Computed values

* LuCoC2 [P4/nmm]: PET-OMat-S (machine-learned potential) (remark: without LO-TO splitting) highest zone-center phonon 1166 cm-1